First-principles data

Q: What does DFT-PBE give for fluorite-type Al2Cu ((001) biaxial strain, ε = -1.5%) (remark: without LO-TO splitting)?
A: The ω_max(Γ) is 295 cm⁻¹.

Q: What does rev-vdW-DF2 give for orthorhombic I2Ni2OS in Pmm2, orthorhombic (shear strain of +1.2% between the [010] and [001] directions)?
A: The density of states within about 0.2 eV of the Fermi energy is 0.554 states/eV per atom, the strain energy per atom is 0.026 meV/atom and the shearing stress (τ) is 0.041 GPa.

Q: What does WC give for monoclinic GeSi5TaW2 in Cm, monoclinic?
A: The density of states within about 0.2 eV of the Fermi energy is 0.257 states/eV per atom.

Task: estimate the DFT-PBE result for B1 scandium monoarsenide.
Answer: Hill-averaged Poisson ratio 0.240, polycrystalline longitudinal elastic wave velocity vl 5.715 km s⁻¹, S-wave velocity of the polycrystalline material 3.341 km s⁻¹ and Debye characteristic temperature from elastic data 402.3 K